First-principles data

| formula | space group | case | method | result |
|---|---|---|---|---|
| TaVN$_{2}$ | P4/mmm | at 2.5 GPa | PBEsol | computed band gap 0.00 eV |
| Al3Ga5N8 | Pmm2 | - | LDA | hole mass (harmonic mean over directions) 0.493 m_e |
| MnCu$_{2}$ | Pnma | +4.5% uniaxial strain along [100], other dimensions held | PBE | net magnetic moment 0.00 μB per atom |
| W3MoSi8 | C2/m | - | revTPSS | density of states within about 0.4 eV of the Fermi level 0.118 states/eV per atom |